First-principles data

[r²SCAN] Ti6ZnSb (space group No. 187): N_3d(EF) of Ti in states/(eV·Ti atom) = 0.84, N_3d(EF) of Zn in states/(eV·Zn atom) = 0.012, N_5s(EF) of Sb in states/(eV·Sb atom) = 0.012, N_5p(EF) of Sb in states/(eV·Sb atom) = 0.13
[r²SCAN] SrMnN3 (space group No. 63): N_4d(EF) of Sr in states/(eV·Sr atom) = 0.071, N_3d(EF) of Mn in states/(eV·Mn atom) = 0.60, N_2p(EF) of N in states/(eV·N atom) = 0.19
[r²SCAN] Sc2Ni3Zn4 (space group No. 69): N_3d(EF) of Sc in states/(eV·Sc atom) = 0.62, N_3d(EF) of Ni in states/(eV·Ni atom) = 0.39, N_3d(EF) of Zn in states/(eV·Zn atom) = 0.011
[r²SCAN] YRhIn2 (space group No. 63): N_4d(EF) of Y in states/(eV·Y atom) = 0.70, N_4d(EF) of Rh in states/(eV·Rh atom) = 0.38, N_5s(EF) of In in states/(eV·In atom) = 0.051, N_5p(EF) of In in states/(eV·In atom) = 0.42
[r²SCAN] Ti3V3N (space group Fd-3m): N_3d(EF) of Ti in states/(eV·Ti atom) = 0.92, N_3d(EF) of V in states/(eV·V atom) = 1.22, N_2p(EF) of N in states/(eV·N atom) = 0.076
[r²SCAN] Y2ScRhGa3Ge2 (space group No. 38): N_4p(EF) of Ge in states/(eV·Ge atom) = 0.073
[r2SCAN+rVV10] Cs3Ce3SnS8 (space group No. 166): N_5d(EF) of Ce in states/(eV·Ce atom) = 0.095, N_4f(EF) of Ce in states/(eV·Ce atom) = 3.68, N_5s(EF) of Sn in states/(eV·Sn atom) = 0.32, N_5p(EF) of Sn in states/(eV·Sn atom) = 0.012, N_3p(EF) of S in states/(eV·S atom) = 0.057
[r²SCAN] Ca2MgPt2Sn3 (space group No. 8): N_3d(EF) of Ca in states/(eV·Ca atom) = 0.37, N_5d(EF) of Pt in states/(eV·Pt atom) = 0.16, N_5s(EF) of Sn in states/(eV·Sn atom) = 0.040, N_5p(EF) of Sn in states/(eV·Sn atom) = 0.39